3-layer WS$_2$ with AbA BcB CbC stacking, anion positions in capital letters, lowest atomic plane first; DFT-LDA (remark: not checked against measurements); valence band edge E$_v$ relative to the vacuum above the top surface: -5.376 eV; E$_{CBM}$ − E$_{vac}$ (top side): -4.281 eV
a 5-layer stack of BN in Ab Ca Ab Ba Ab stacking, sites lettered from the bottom, anions in capitals; DFT-LDA (remark: not checked against measurements); valence band edge E$_v$ relative to the vacuum above the top surface: -6.034 eV; E$_{CBM}$ − E$_{vac}$ (top side): -2.020 eV